near-interfacial V_Ge center in an Al2O3-on-Ge(001) stack, 0.6 Å into the Ge from interface 1, the upper (001) face of Ge against Al2O3, at a site bonded to 2 Ge + 2 O
functional: TASK
remark: one site in one model; shallow levels aren't counted; the defect moves or rebonds away from this site; includes a wider rearrangement of the stack; the carrier is trapped on other atoms nearby; its rebonding leaves an atom further out short of a bond
energetically favored charge state with EF at the VBM of germanium: -1 e
most stable charge state for a Fermi level at the Ge conduction-band edge: -4 e

a Ge vacancy near the interface of GeO2 on Ge(001), 0.9 Å into the Ge from interface 1, at a site bonded to 2 Ge + 2 O
functional: TASK
remark: one site in one model; shallow levels aren't counted; the defect moves or rebonds away from this site; includes a wider rearrangement of the stack
energetically favored charge state with EF at the VBM of germanium: 0.00 e
most stable charge state for a Fermi level at the Ge conduction-band edge: -2 e

interstitial O near the HfO2/Ge(001) interface, 0.5 Å into the Ge from interface 1, the upper (001) face of Ge against HfO2, bonded to 2 Ge at charge +2, bonded to 1 Ge + 1 Hf at charge -2
functional: HISS
remark: one site in one model; shallow levels aren't counted; includes a wider rearrangement of the stack
energetically favored charge state with EF at the VBM of germanium: 2 e
most stable charge state for a Fermi level at the Ge conduction-band edge: 0.00 e